{"compound": "Pt2Se3Te", "space_group": "P3m1", "method": "DFT-LDA", "D(E) averaged from about 0.4 eV below to about 0.4 eV above EF [states/eV per atom]": 0.591}
{"compound": "VCr3B3C", "space_group": "Amm2", "system": "(010) surface, 5.9 Å film", "method": "GGA-PBEsol", "remark": "doubtful", "average nearest-neighbor distance [Å]": 1.891, "distance between the top and bottom atomic planes of the slab [Å]": 4.475, "shortest interatomic distance [Å]": 1.612}
{"compound": "InGa3SbP3", "space_group": "R3m", "method": "DFT-LDA", "average electron effective mass [m₀]": 0.11}
{"compound": "Li2TiMoO6", "space_group": "R3", "method": "GGA-PBEsol", "atomic volume [Å3/atom]": 10.0}
{"compound": "ordered W0.5Mo0.5S2", "space_group": "#164", "method": "PBE+D3(BJ)", "a-axis lattice constant [Å]": 3.151, "c [Å]": 24.19}
{"compound": "Be3PBi", "space_group": "#25", "method": "GGA-PBE", "atomic volume [Å3/atom]": 16.5}
{"compound": "NiFe", "space_group": "#166", "system": "(11-20) surface, 6.3 Å film", "method": "GGA-PBE", "D(E) averaged from about 0.2 eV below to about 0.2 eV above EF [states/eV per atom]": 1.077, "spin polarization near the Fermi level [%]": -66.79, "maximum local spin moment [Bohr magnetons]": 2.956}
{"compound": "MoPt2Si3", "space_group": "#26", "system": "neutral missing Mo atom (VMo), 24-atom cell", "method": "GGA-PBEsol", "D(E) averaged from about 0.4 eV below to about 0.4 eV above EF [states/eV per atom]": 0.244}
{"compound": "Sn2SiGe3", "space_group": "#156", "method": "LAK", "D(E) averaged from about 0.4 eV below to about 0.4 eV above EF [states/eV per atom]": 0.038}
{"compound": "Ta3Nb3C4P2", "space_group": "R32", "method": "GGA-PBE", "D_calc [g cm⁻³]": 8.414, "average nearest-neighbor distance [Å]": 2.207, "a-axis lattice constant [Å]": 6.787, "c [Å]": 13.83, "average distance d_avg from C to the 5 nearest atoms [Å]": 2.244, "average distance d_avg from P to the 5 nearest atoms [Å]": 2.358}
{"compound": "PdNiGe2", "space_group": "Pmn21", "system": "(100) surface, 7.0 Å film", "method": "GGA-PBEsol", "D(E) averaged from about 0.2 eV below to about 0.2 eV above EF [states/eV per atom]": 0.459}
{"compound": "SrZn5", "space_group": "P6/mmm", "method": "PW91", "remark": "doubtful: it includes the strain energy of another functional's geometry", "E_f [eV atom⁻¹]": -0.20}